{"formula": "ML MoS2:F (F in place of S, 2.9 per nm²)", "case": "recoil ejection of MoF from the surface, MoF (bridging ligands included) kicked normal to and out of the surface, 3 Mo-S, 2 Mo-F and 1 F-Mo bonds to the surface, Mo lying 1.51 Å below the top atom, 1.40 nm² lateral cell, 0 K", "xc": "r²SCAN", "mean d_Mo-S to the surface prior to the kick [Å]": 2.38, "mean d_Mo-F to the surface prior to the kick [Å]": 2.17, "r(F–Mo) of the bond to the substrate prior to the kick [Å]": 2.22, "d_Mo–F (intragroup, before kick) [Å]": 2.10, "initial net Bader charge of the group [e]": 0.65, "Bader charge on the kicked Mo atom before the kick [e]": 1.33}